DFT results

HSE06 on r2SCAN geometries run on amorphous InGaZnO4 with a low mass density of 5.24 g cm⁻³, O atom (bonded to 2 Ga; 2.86 Å from the defect) at an O vacancy holding one H (charge +1; as H on metal; the missing O was bonded to 1 In, 1 Ga and 1 Zn; nearest metals Zn at 1.8 Å, In at 2.0 Å, Ga at 2.8 Å, Zn at 3.0 Å and Zn at 3.3 Å) (remark: such values missed their lab check; a learned potential made the glass; the structure isn't a minimum in HSE06) finished: quadrupole coupling C_Q of ¹⁷O = 5.13 MHz